Calculated properties

cubic Cs3BiO3 in P2_13 by r2SCAN+rVV10 => B/G 2.62, P-wave velocity VP 2.36 km s⁻¹, transverse elastic wave velocity vt 1.19 km s⁻¹, mean sound velocity vm 1.33 km s⁻¹, Debye temperature TD 132 K, minimum phonon thermal conductivity 0.29 W/(m K)
monoclinic Na2NbF7 in C2/c by r²SCAN => r²SCAN energy gap without spin-orbit interaction 5.45 eV
tetragonal CaRhPdAs2 in I-4m2 by r²SCAN => N(EF) 0.75 per eV per atom
tetragonal YCrMnSi2 in I-4m2 by r²SCAN => NN Si–Si separation 2.38 angstrom, nearest-neighbour bond length d(Cr–Si) 2.46 angstrom, nearest-neighbour bond length d(Mn–Si) 2.46 angstrom, nearest-neighbour bond length d(Y–Si) 3.08 angstrom
monoclinic Mg(VO)2(PO4)2 in C2 by r2SCAN+U => V quadrupolar coupling constant CQ (absolute value) 14.2 MHz, max. NQR freq. (V) 3.04 MHz, EFG tensor eigenvalue Vzz for P 1.57 ×10²¹ V/m², EFG asymmetry (P) 0.79
Ho2Nb3Ge4 in Pnma by r²SCAN => average volume per atom 18.7 Å³/atom
rhombohedral RbTl2PuI6 in R3 by r2SCAN+U => μ_0M_s 0.12 T
monoclinic V3S4 in C2/m by r²SCAN => lightness (L*) 63, CIELAB a* 2, CIELAB b* 1, CIELAB chroma C* 2
rhombohedral PuCl6 in R-3 by r2SCAN+rVV10 => average Bader volume per Pu atom 15.9 Å^3, average Bader volume per Cl atom 29.9 Å^3
rhombohedral Bi6TaO12 in R-3 by r²SCAN => ħω_p (intraband, unscreened) 1.47 eV, lowest bare plasma energy over all polarisations 0.94 eV, solar absorptance at zero transmittance 82 %, visible light transmittance of a 10 nm film 88 %, mean interband ε″ (800–2500 nm) 1.9
hexagonal Na9Sn4 in P6_3/mmc by r²SCAN => mean Bader effective charge QB of Na 0.76 e, mean Bader effective charge QB of Sn -1.70 e
Sc8Fe2Rh in C2/m by r²SCAN => nearest-neighbour bond length d(Sc–Rh) 2.53 angstrom, nearest-neighbour bond length d(Sc–Fe) 2.61 angstrom
rhombohedral CaNiCu2 in R-3m by r²SCAN => average Bader volume per Ca atom 14.8 Å^3, average Bader volume per Ni atom 18.7 Å^3, average Bader volume per Cu atom 18.1 Å^3
MgHf2In3 in Cmmm by r²SCAN (remark: metallic, and in good metals electrons carry most of the heat) => B/G 1.65, P-wave velocity VP 4.16 km s⁻¹, transverse elastic wave velocity vt 2.41 km s⁻¹, mean sound velocity vm 2.67 km s⁻¹, Debye temperature TD 287 K, minimum phonon thermal conductivity 0.65 W/(m K)
Ba2LaIrO6 in C2/m by r²SCAN => magnetic ordering (Curie) temperature 246 K, mean-field critical temperature 314 K, Weiss temperature θW 314 K, spin wave (SW) bandwidth WSW 113 meV
tetragonal YbCu4Al8 in I4/mmm by r²SCAN => EFG tensor eigenvalue Vzz for Cu -2.25 ×10²¹ V/m², EFG asymmetry (Cu) 0.70, Cu quadrupolar coupling constant CQ (absolute value) 12.0 MHz, max. NQR freq. (Cu) 6.46 MHz